With DFT (r2SCAN), we obtain for Tl substituting for Au at the Σ9 (221)[1-10] symmetric tilt grain boundary in fcc Au (one Tl atom per 0.51 nm² of boundary, pulled along its normal at 0 K with the lateral lattice held, 76-site bicrystal 5.8 Å across at its narrowest with boundaries 13 Å apart, strain counted from the clean bicrystal's length) (remark: a rearranged structure's, as it gave way in part first, so it may depend much on the loading steps) an Au–Au distance across the most strained bond at the point of maximum stress of 4.64 Å, a radius of the largest empty sphere at the stress maximum, to the nearest atomic centre of 2.5 Å and a maximum transverse slip between neighbouring atoms at the ideal strength point of 1.4 Å.